Simulation summary

Within r²SCAN, a missing In atom adjacent to a N dopant on an O site in c-indium sesquioxide (charge +2, on the In site with 6 O at 2.13 to 2.23 Å, atom: In with 5 O at 2.07 to 2.17 Å, 2.3 Å from the defect) is found to have a Bader charge of In (ground state) of 1.86 e and a change in the Bader charge of In (from the perfect crystal) of -0.07 e.
An In atom (bonded to 2 C and N, and to O of the surface) of intact adsorbed (3-dimethylaminopropyl)dimethylindium on clean a-InGaZnO4 slab (at a coverage of 0.86/nm²) was studied in r²SCAN on r²SCAN+rVV10 geometries (remark: one small patch, and a learned potential made the glass; partly dissociated, with a bond stretched by over 18%; at best metastable, as a reacted form is lower), where its Bader charge of In (ground state) equals 1.40 e, its Bader charge of In (with the core hole, counting its charge) equals 1.77 e and its adsorbate's gain of Bader electrons with the core hole (which overstates the charge transfer) equals 0.17.
Sn on In's site in zinc-blende InP (F-43m) (charge +1, atom: In with 4 P at 2.55 to 2.60 Å, 4.2 Å from the defect) was studied in r²SCAN, where its Bader charge of In (ground state) equals 0.82 e and its change in the Bader charge of In (from the perfect crystal) equals 0.00 e.